When CuCdAlS3 (#8) is calculated with Boltzmann equation in r2SCAN, the share of the lattice thermal conductivity that is tunnelling between modes at 300 K by the Boltzmann equation in r2SCAN is 1.62 %, the ratio of the best direction's lattice thermal conductivity to the worst's at 300 K by the Boltzmann equation in r2SCAN is 1.43, the lattice thermal conductivity in its worst direction at 300 K by the Boltzmann equation in r2SCAN is 4.84 W/(m K), the mean width of the phonons, as a share of their frequency, at 300 K by the Boltzmann equation in r2SCAN is 3.07 % and the mean lattice thermal conductivity at 300 K by the Boltzmann equation in r2SCAN is 5.73 W/(m K).

We ran r²SCAN on CoNi3Ga (#166) and found that its density is 9.12 g/cm³, its energy above competing phases is 131 meV/atom, its cohesive energy is 4.40 eV/atom and its states at Fermi level is 0.77 per eV per atom.

We ran HSE06 on Cu2CdIn2Se5 (#8) and found that its formation energy is -0.61 eV/atom.

We ran r2SCAN+U on Gd4Mo4O11 (Pbam) and found that its lowest optical vibration at Γ is 42 cm⁻¹.

When Ge2Se3 (R-3m) (temperature: 300, grain: 20) is calculated with Boltzmann equation in PET-MAD, on a structure that the potential relaxed and DFT didn't (remark: without scattering by electrons; metallic, and in good metals electrons carry most of the heat; the lattice part leaves out scattering by electrons, so may be too high), the mean lattice thermal conductivity at 300 K by the Boltzmann equation in a learned potential is 3.08 W/(m K), the mean lattice thermal conductivity with one isotope of each element at 300 K by the Boltzmann equation in a learned potential is 3.13 W/(m K) and the mean lattice thermal conductivity in grains of 20 nm at 300 K by the Boltzmann equation in a learned potential is 1.77 W/(m K).

When Be2PbSiP4 (#82) (temperature: 300, mass of: Pb, mass: 118.7) is calculated with Boltzmann equation in r2SCAN, with Pb's mass set to 118.7, the mean lattice thermal conductivity at 300 K by the Boltzmann equation in r2SCAN, with one element's mass changed is 34.23 W/(m K), the lattice thermal conductivity in its best direction at 300 K by the Boltzmann equation in r2SCAN, with one element's mass changed is 37.04 W/(m K), the lattice thermal conductivity in its worst direction at 300 K by the Boltzmann equation in r2SCAN, with one element's mass changed is 28.61 W/(m K), the ratio of the best direction's lattice thermal conductivity to the worst's at 300 K by the Boltzmann equation in r2SCAN, with one element's mass changed is 1.29, the mean lattice thermal conductivity with one isotope of each element at 300 K by the Boltzmann equation in r2SCAN, with one element's mass changed is 34.54 W/(m K) and the mean width of the phonons, as a share of their frequency, at 300 K by the Boltzmann equation in r2SCAN, with one element's mass changed is 0.37 %.

We ran r2SCAN+rVV10, from the optical spectrum on Ca2Ni2Cu (Immm) and found that its plasma energy of the free electrons is 3.89 eV.

We ran r²SCAN on YZr4N5 (#87) and found that its volume is 12.5 Å³/atom.

We ran HSE06 on zinc-blende magnesium monoxide and found that its theoretical least direct gap is 5.30 eV. Experimentally, MgO (magnesia, Fm-3m) has a band gap of 7.8 eV.

When Ba4SnS5 (#87) is calculated with r2SCAN+rVV10, the magnetic moment is 0.00 μB/atom.

When La2CuBi4 (P-4m2) is calculated with r²SCAN, the bulk modulus is 58 GPa.

We ran r²SCAN on the (01-12) surface of CaTi(BO3)2 (R-3) and found that its ionization potential is 7.66 eV.

We ran a fit to the RPA's screening (on r2SCAN's bands) on Ti3GeO8 (#21) and found that its inverse range of the screening is 1.40 Å⁻¹.

We ran r²SCAN on Li5Ba3Ag2 (#127) and found that its volume is 31.4 Å³/atom.

We ran r2SCAN+rVV10 on HgGeSe (#11) and found that its bulk modulus is 29 GPa.

When ordered HgSe0.5S0.5 (#156) is calculated with Boltzmann equation in r2SCAN+rVV10, the mean width of the phonons, as a share of their frequency, at 300 K by the Boltzmann equation in r2SCAN is 23.71 %.

We ran r2SCAN+rVV10 on Mg4ZnTe5 (R3m) and found that its lattice thermal conductivity along a at 300 K by the Boltzmann equation in r2SCAN is 9.13 W/(m K), its lattice thermal conductivity along b at 300 K by the Boltzmann equation in r2SCAN is 9.13 W/(m K), its lattice thermal conductivity along c at 300 K by the Boltzmann equation in r2SCAN is 7.69 W/(m K), its free path beyond which half of the heat is carried at 300 K by the Boltzmann equation in r2SCAN is 74.7 nm, its mean lattice thermal conductivity with one isotope of each element at 300 K by the Boltzmann equation in r2SCAN is 8.98 W/(m K) and its share of the heat-carrying phonons' scattering that is by four-phonon collisions at 300 K by the Boltzmann equation in r2SCAN is 17.1 %.

We ran Boltzmann equation in r2SCAN, with Be's mass set to 112.4 on ordered BeGeAs0.5P1.5 (#5) (temperature: 300, mass of: Be, mass: 112.4) and found that its share of the lattice thermal conductivity that is tunnelling between modes at 300 K by the Boltzmann equation in r2SCAN, with one element's mass changed is 0.16 %, its share of the heat-carrying phonons' scattering that is by four-phonon collisions at 300 K by the Boltzmann equation in r2SCAN, with one element's mass changed is 5.0 %, its free path beyond which half of the heat is carried at 300 K by the Boltzmann equation in r2SCAN, with one element's mass changed is 305.5 nm, its lattice thermal conductivity along a at 300 K by the Boltzmann equation in r2SCAN, with one element's mass changed is 32.23 W/(m K), its lattice thermal conductivity along b at 300 K by the Boltzmann equation in r2SCAN, with one element's mass changed is 31.12 W/(m K) and its lattice thermal conductivity along c at 300 K by the Boltzmann equation in r2SCAN, with one element's mass changed is 33.90 W/(m K).

When zircon (ZrSiO4) is calculated with r²SCAN, the density is 4.63 g/cm³, the energy above competing phases is -40 meV/atom and the cohesive energy is 7.04 eV/atom. In experiments on ZrSiO4 (I41/amd), the density is 4.7 g/cm³ (zircon, mineral).

When Cs2Ag3In (Pmma) is calculated with r²SCAN, the theoretical band gap is 0.00 eV.

When ferric sulphate (Fe2(SO4)3) (#14) is calculated with HSE06 (remark: the magnetic order is undecided), the largest atomic moment is 4.10 μB, the magnetisation is 0.00 T and the lead of parallel spins over the best other order is -14 meV per magnetic atom. Experiment gives Fe2(SO4)3 (P21/c) an ordered moment of 4.52 μB (monoclinic, for Fe, 4.2 K, both Fe sites constrained equal, powder neutron diffraction).

We ran r²SCAN on MnPt7Ge2 (#139) and found that its bulk modulus is 207 GPa.

We ran r²SCAN on MgIrO4 (P2/c) and found that its magnetic moment is 0.00 μB/atom.

We ran r²SCAN on Zr4TlC3 (#166) and found that its density is 7.96 g/cm³, its energy above competing phases is 8 meV/atom, its cohesive energy is 6.85 eV/atom and its states at Fermi level is 0.22 per eV per atom.

When CrNbO4 (C2/m) is calculated with r2SCAN+U, the density is 4.59 g/cm³ and the energy above competing phases is 42 meV/atom.

We ran r²SCAN on Mg2V4O9 (C2/c) and found that its shear modulus is 92 GPa and its Young's modulus is 238 GPa.

When Zr3Co2In3 (#189) is calculated with r²SCAN, the bulk modulus is 114 GPa.

We ran harmonic phonons in HSE06 (as a correction to r2SCAN's) on layered alpha-lithium metaaluminate (element: Li) and found that its root-mean-square displacement of Li along one axis at 0 K by HSE06 is 0.0847 Å and its root-mean-square displacement of Li along one axis at 298 K by HSE06 is 0.108 Å.

We ran r²SCAN on LiTiO2 (#141) and found that its shear modulus is 126 GPa and its Young's modulus is 304 GPa.

When TmTe5 (#63) is calculated with vdW-DF-cx, the formation energy is -0.50 eV/atom.

We ran r2SCAN+rVV10 on the (210) surface of Cs2AgSbBr6 double perovskite (Fm-3m) (remark: perhaps lowered by a distortion) and found that its surface energy is 0.29 J/m2.

When NaNiIO6 (#149) is calculated with r²SCAN, the volume is 12.2 Å³/atom.